Simulation summary

* zinc-blende InP (F-43m), Be on In's site next to P on In's site, charge +1, Cs symmetry: RPBE at r²SCAN's lattice (remark: further local modes may be missing; the cell may be too small) mean distance from Be to 3 P neighbours (for the defect's Be, 64-site cell, one k-point) 2.226 Å, mean distance from P to 4 P neighbours (for the defect's P, 64-site cell, one k-point) 2.277 Å